orthorhombic AlPO₄ [No. 69] / DFT (r2SCAN) / density 1.84 g/cm³ / energy above competing phases 323 meV/atom / cohesive energy 5.59 eV/atom; vs observed: AlPO4 (phase not stated): density = 2566 kg/m³ (298 K)
orthorhombic Ni₂Sb₂Se₅ [No. 36] / r²SCAN+rVV10 / density 6.47 g/cm³ / energy above competing phases 65 meV/atom / cohesive energy 3.48 eV/atom